Simulation summary

According to r2SCAN on r2SCAN+rVV10 geometries, a surface Ru atom (bonded to 9 Ru, and to I of the adsorbate; 1.2 Å below the adsorbate-free surface's top heavy atom) beside intact adsorbed HI on Ru(0001), with a quarter layer of O in hcp hollows (2×2) (coverage 0.99 per nm²) (remark: at best metastable, as a reacted form is lower) has a Bader effective charge of ruthenium in the ground state of -0.02 e and a QTAIM charge of Ru in the presence of the core hole, including the hole's charge of -0.30 e.